DFT results

compound  case  method  Si-O distance at the transition state (a bond that the reaction forms) [Å]  N-Ti distance at the transition state (a bond that the reaction forms) [Å]  Si-N distance at the transition state (a bond that the reaction breaks) [Å]
adsorbate-free anatase TiO2(101)  reaction SiH(NMe2)3 → SiH(NMe2)2* + NMe2* (dissociative adsorption), 1.16 nm² cell  r2SCAN+rVV10  1.74  2.10  2.24